Computed values

Task: estimate the TASK on r2SCAN geometries result for substitutionally Ta-doped MgZnO2 (Pmc21, 6.25% of Mg sites, 1.3×10²¹ cm⁻³) (ordered alloy, periodic array of neutral dopants, at the undoped r2SCAN lattice, site symmetry 1, no spin-orbit coupling) (remark: not checked against measurements; another form is close in energy, and other methods may prefer it).
Answer: mean height above the valence-band top of the Ta d level resonant with the conduction band 5.52 eV, lower edge of the Ta d level in the conduction band relative to the VBM 5.11 eV, upper edge of the Ta d level in the conduction band relative to the VBM 6.05 eV, occupied fraction of the conduction-band tantalum d level 0.0 % and fraction of the conduction-band Ta d level localized on Ta 58 %